Calculated properties

Hf2Cr3Ir (space group P6_3/mmc) by TM (remark: doubtful: it includes the strain energy of another functional's geometry) => enthalpy of formation -0.3 eV per atom
BaGaSnH (space group P3m1), (11-20) surface, 6.8 Å film by DFT-HSE06 (remark: doubtful: the cells may differ in a second way, such as a distortion that only some of them made, so their differences needn't come from the stated change) => theoretical bandgap energy 0.2 eV
La3B2N4 (space group Immm) by DFT-HSE06 => density of states N(E) averaged over approximately EF ± 0.2 eV 0.096 states/eV per atom
In2Te (110) (space group C2/m), 8.2 Å film by DFT (LDA) => valence band maximum below the vacuum level 4.7 eV